DFT results

## HfTiCu (P4/nmm)
PBEsol results
ρ(300 K): 30.6 micro-ohm cm

## HfZr2Al (#123)
PBEsol results
ρ(300 K): 31.7 micro-ohm cm

## NbMoW (#74)
PBEsol results
remark: doubtful
ρ(300 K): 108.8 micro-ohm cm

## Ta3VC2 (Pm), on the lattice of Ta3NbC2
PBEsol results
ρ(300 K): 26.3 micro-ohm cm

## Hf4AuSiC2 (#187)
PBEsol results
ρ(300 K): 34.2 micro-ohm cm

## MoIr7 (#225)
PBEsol results
ρ(300 K): 7.2 micro-ohm cm

## Ta2CB (#187)
PBEsol results
ρ(300 K): 14.3 micro-ohm cm

## HfTiCN (#109), constrained to the HfZrCN lattice
PBEsol results
ρ(300 K): 37.4 micro-ohm cm